{"formula": "non-crystalline HfO2 with 6.7 surface OH groups per square nanometer", "case": "HfCl4 adsorbed on a full inhibitor layer of FC6H4NH2 (bound by FC6H4NH2 + OH* → C6H5NF* + H2O; 3.3 per nm²), 1.19 nm² cell", "xc": "transition-state theory on ωB97M-V//r2SCAN+rVV10", "remark": "not checked against measurements; it binds more strongly between the inhibitors; one patch of a glass that a learned potential made; rates may be too high at low temperature; with estimated vibrations", "Arrhenius desorption activation energy of the intact molecule at 250 °C [eV]": 0.82, "log10 of the first-order rate constant for molecular desorption in s⁻¹ at 150 °C": 8.4, "log10 of the first-order rate constant for molecular desorption in s⁻¹ at 250 °C": 10.3, "log10 of the first-order rate constant for molecular desorption in s⁻¹ at 350 °C": 11.6}
{"formula": "non-crystalline SiO2 with 4.1 surface OH groups per square nanometer", "case": "MoCl5 adsorbed on a full inhibitor layer of phenol (bound by phenol + OH* → C6H5O* + H2O; 4.1 per nm²), 1.45 nm² cell", "xc": "transition-state theory on r2SCAN+rVV10", "remark": "not checked against measurements; one patch of a glass that a learned potential made; the slab has a lower form; with estimated vibrations", "Arrhenius desorption activation energy of the intact molecule at 400 °C [eV]": 0.55, "log10 of the prefactor of molecular desorption in s⁻¹ at 400 °C": 16.5, "log10 of the first-order rate constant for molecular desorption in s⁻¹ at 250 °C": 11.2, "log10 of the first-order rate constant for molecular desorption in s⁻¹ at 400 °C": 12.4, "log10 of the first-order rate constant for molecular desorption in s⁻¹ at 550 °C": 13.2}
{"formula": "clean W(110)", "case": "WF6 adsorbed on a full inhibitor layer of bis(dimethylamino)dimethylsilane (bound by SiMe2(NMe2)2 → SiC4H12N* + C2H6N*; 1.3 per nm²), less one molecule per cell,, 1.48 nm² cell", "xc": "transition-state theory on optB88-vdW//r2SCAN+rVV10", "remark": "not checked against measurements; with estimated vibrations", "Arrhenius desorption activation energy of the intact molecule at 400 °C [eV]": 2.41, "log10 of the first-order rate constant for molecular desorption in s⁻¹ at 250 °C": -5.6, "log10 of the first-order rate constant for molecular desorption in s⁻¹ at 400 °C": -0.4, "log10 of the first-order rate constant for molecular desorption in s⁻¹ at 550 °C": 2.9}